First-principles data

When CuHfS₄Y (space group Imma) is calculated with r2SCAN, the average self-force constant of Y is 158 N/m, the average self-force constant of Cu is 46 N/m, the average self-force constant of Hf is 167 N/m and the average self-force constant of S is 128 N/m.